When MnNbGe (space group P-62m, No. 189) is calculated with PBE (remark: doubtful: it includes the strain energy of another functional's geometry), the E$_f$ is -0.24 eV atom⁻¹.
When an antimony-on-niobium substitution ($\mathrm{Sb_{Nb}}$) in NbTaS$_2$Se$_2$ (space group P-6m2, No. 187) (substitution level 1/4) is calculated with PBE+D3(BJ), the density of states N(E) averaged over approximately E$_F$ ± 0.4 eV is 0.534 states/eV per atom.
We ran PBE on Zr2GeSi3N8 (space group Pm) (remark: doubtful: the cell and its end members may not have kept one structure) and found that its energy relative to the composition-weighted average of Ge$_3$Si$_3$N$_8$ and Zr$_3$Si$_3$N$_8$ in their Pm forms is -7.854 meV/atom.
We ran PBE on a neutral gallium-on-phosphorus antisite ($\mathrm{Ga_{P}}$) (next to 1 Al and 3 Ga) in ordered Ga$_{0.5}$Al$_{0.5}$P (space group R3m, No. 160) (28 atoms/cell) (remark: doubtful: the moment doesn't fit the electron count, so bands are partly filled on this k-mesh) and found that its net μ$_{spin}$ per cell is 1.778 μB and its maximum atom-resolved spin moment is 0.208 μB.
We ran r²SCAN+D3(BJ)-ATM on an oxygen-on-nitrogen substitution ($\mathrm{O_{N}}$) (site 1 of 2) in Zr$_2$HfN$_3$ (space group C2/m, No. 12) (16.7% O doping) and found that its density of states N(E) averaged over approximately E$_F$ ± 0.4 eV is 0.325 states/eV per atom.
We ran SevenNet-l3i5 (machine-learned potential) on Zn$_2$Cd$_2$MgTe$_5$ (space group Imm2, No. 44) and found that its lowest zone-centre optic mode frequency (negative when imaginary) is 30.87 cm-1.
We ran PBE on Al$_2$CS (space group R3m, No. 160) and found that its static relative permittivity is 11.2.
We ran PBE on ZnMn2S4 (space group Fd-3m) and found that its density of states N(E) averaged over approximately E$_F$ ± 0.4 eV is 0.577 states/eV per atom, its spin polarization near E$_F$ is -71.20 % and its maximum atom-resolved spin moment is 2.034 μB.